First-principles data

OH-terminated α-cristobalite SiO2(101) bearing 4.9 single Si–OH groups per square nanometer, Cl atom (in Cl3MoO; bonded to Mo; one of 3 alike) of the adsorbed product of the step O-H* + MoOCl4 → O-MoOCl3* + HCl, adsorption density 0.61 nm⁻² by HSE06 ΔSCF on r2SCAN+rVV10 geometries (remark: its lab check passed, but had no case like this; the product may have lower forms; less sure, as electrons probably drifted into a level that the hole pulls down) => Cl 2p3/2 BE (vs. E_vac of the adsorbate-free surface, one-point calibration to experiment) 205.37 eV